## N on O's site with added H near the interface of amorphous Al2O3 on amorphous InGa3Zn2O8, 6.3 Å into the amorphous InGa3Zn2O8 from interface 1
r2SCAN meta-GGA results
remark: one site in one model; a metastable level in HSE06; the glass itself may hold the carrier; includes a wider rearrangement of the stack; an unsure charge correction; the same calculation in HSE06 missed its lab check
Fermi level above the amorphous InGa3Zn2O8 VBM at which charge states +3 and +2 have equal formation energy: 1.46 eV